DFT results

We ran r2SCAN on Ni-substituting Cl at the [001] symmetric tilt Σ5 (210) grain boundary in CsCl-type NiAl (solute at the most compressed Ni site of the GB, 1 atom per 0.73 nm²) (remark: not checked against measurements) and found that its segregation energy from a substitutional site in bulk NiAl (negative if bound) is -0.97 eV.